Simulation summary

| Crystal | Space group | Method | Result |
|---|---|---|---|
| Zr4O5N2 | P1 | r2SCAN meta-GGA | pressure derivative of the band gap 0.9 meV/GPa; calculated dE_g/d ln V -0.21 eV; calculated direct band gap deformation potential ∂E_g,dir/∂ln V -0.71 eV; incompressibility K 225 GPa |
| Ba3N2 | P-3m1 | r2SCAN+rVV10 | L* 53; CIELAB red-green coordinate a* 3; CIELAB b* -5; C* (CIELAB color) 6 |
| Rb3NdTm2O6 | C2/m | r2SCAN meta-GGA | electron density-of-states effective mass 1.3 mₑ; electron effective density of states (Nc) at 300 K 3.6e+19 cm⁻³; energy difference between the first and second conduction bands 0.89 eV; effective mass (holes) 2.9 mₑ; density-of-states mass m_d* for holes 9.0 mₑ; VB effective density of states at 300 K 6.8e+20 cm⁻³ |
| C34H24N6O10Zn2 | P-1 | r2SCAN+rVV10 | electron density-of-states effective mass 7.1 mₑ; electron effective density of states (Nc) at 300 K 4.8e+20 cm⁻³; energy difference between the first and second conduction bands 0.28 eV; density-of-states mass m_d* for holes 13 mₑ; VB effective density of states at 300 K 1.2e+21 cm⁻³; energy offset between the first and second valence bands 0.07 eV |